{"compound": "gas-phase reaction MoO2Br2 + HOSiH2OSiH2OH → MoO(OSiH2OSiH2OH)(OH)Br2", "system": "second reactant: a molecular model of a pair of neighbouring silanols; surface modeled: silica", "method": "PW6B95-D3(BJ)//ωB97X-D3(BJ)", "remark": "not checked against measurements; a proton relay through the neighboring OH wasn't searched, and can be far lower; another of the model's groups binds in the highest saddle, which may lie too low", "activation enthalpy at 298 K (from separated reactants, singlet path) [kJ/mol]": 27.0}
{"compound": "gas-phase reaction SiMe3(NC4H8) + H2O → SiMe2(NC4H8)(OH) + CH4", "system": "NC4H8: pyrrolidino", "method": "ωB97M-V//PBE0-D3(BJ)", "remark": "not checked against measurements; the barrier from the reactants' complex may be much higher", "activation enthalpy at 298 K (one step, from separated reactants) [kJ/mol]": 178.9, "Gibbs energy of activation at 298 K and 1 bar (one step, from separated reactants) [kJ/mol]": 230, "Gibbs energy of activation at 500 K and 1 bar (one step, from separated reactants) [kJ/mol]": 263, "Gibbs energy of activation at 700 K and 1 bar (one step, from separated reactants) [kJ/mol]": 296}
{"compound": "gas-phase reaction Se(OiPr)2 → SeH(OiPr) + Me2CO", "method": "ωB97M(2)//PBE0-D3(BJ)", "remark": "not checked against measurements", "activation enthalpy at 298 K (one step) [kJ/mol]": 228.3}
{"compound": "homogeneous gas-phase silylation step NbF₅ + SiHCl₃ → Nb(SiCl₃)F₄ + HF", "method": "r2SCAN-D4//ωB97X-D3(BJ)", "remark": "not checked against measurements; the saddle lies below the separated products", "activation enthalpy at 298 K (from separated reactants, singlet path) [kJ/mol]": 152.5}
{"compound": "gas-phase reaction Zn(NiPr2)2 → ZnH(NiPr2) + iPrN=CMe2", "method": "ωB97M-V//PBE0-D3(BJ)", "remark": "not checked against measurements", "activation enthalpy at 298 K (one step) [kJ/mol]": 168.2, "Gibbs energy of activation at 298 K and 1 bar (one step) [kJ/mol]": 170, "Gibbs energy of activation at 500 K and 1 bar (one step) [kJ/mol]": 170, "Gibbs energy of activation at 700 K and 1 bar (one step) [kJ/mol]": 170}
{"compound": "gas-phase reaction AlH2(N(CH3)2) → AlH3 + CH3NCH2", "method": "r2SCAN+rVV10//PBE0-D3(BJ)", "remark": "the same calculation in ωB97M-V missed its lab check on main-group barriers; the saddle lies below the separated products", "activation enthalpy at 298 K (one step) [kJ/mol]": 142.9}
{"compound": "homogeneous gas reaction Si₂H₆ + H → SiH₃SiH₂ + H₂ (abstraction by H)", "method": "CCSD(T)//ωB97X-D3(BJ)", "remark": "the same calculation in ωB97M-V missed its lab check on activation energies", "activation enthalpy at 298 K (from separated reactants, doublet path) [kJ/mol]": 12.1}
{"compound": "gas-phase reaction CH3CH2NHCH3 → CH3NH2 + C2H4", "method": "ωB97M(2)//PBE0-D3(BJ)", "remark": "the same calculation in ωB97M-V missed its lab check on main-group barriers", "activation enthalpy at 298 K (one step) [kJ/mol]": 276.5}